Computed values

1. CsErTe2 in R-3m: hybrid DFT (HSE06) (remark: not the ground state) average volume per atom 39 Å^3/atom